Calculated properties

## HfTiAg intermetallic (P4/mmm)
HSE06 hybrid DFT results
remark: doubtful: it includes the strain energy of another functional's geometry
energy relative to the I4mm phase: 3.89 meV per atom

## titanium niobium antimonide (TiNbSb) (Pnma)
WC results
remark: doubtful: it includes the strain energy of another functional's geometry
energy relative to the I4mm phase: -15.75 meV per atom

## AuSnBi (F-43m)
HSE06 hybrid DFT results
remark: doubtful: it includes the strain energy of another functional's geometry
energy relative to the I4mm phase: -84.54 meV per atom